First-principles data

Q: What does GGA-PBEsol give for HfWO5 (C2/m, monoclinic) (Cm order with 86% unlike pairs)?
A: The heat of formation is -2.78 eV atom⁻¹.

Q: What does GGA-PBE give for a nanosheet of ZrSSe?
A: The heat of formation is -1.47 eV atom⁻¹.

Q: What does PET-MAD-S 1.6 (machine-learned potential) give for Si2GeSn (R3m, rhombohedral)?
A: The heat of formation is 0.13 eV atom⁻¹.

Task: estimate the GGA-PBEsol result for fluorite RuO2.
Answer: heat of formation -0.99 eV atom⁻¹
In the lab, RuO2 (P42/mnm) shows a formation enthalpy of -305 kJ/mol.

Q: What does TPSS give for Y2CO (R-3m, rhombohedral) (remark: doubtful: it includes the strain energy of another functional's geometry)?
A: The heat of formation is -1.89 eV atom⁻¹.

Task: estimate the PET-OMAD-S (machine-learned potential) result for InB7N8 (P-6m2) (remark: doubtful: it includes the strain energy of another functional's geometry).
Answer: heat of formation 0.09 eV atom⁻¹

Q: What does PET-OMat-S (machine-learned potential) give for a sheet of ZrSn2Se6?
A: The heat of formation is -0.65 eV atom⁻¹.

Task: estimate the SCAN result for InGa2AlSb4 (R3m) (remark: doubtful: it includes the strain energy of another functional's geometry).
Answer: heat of formation -0.15 eV atom⁻¹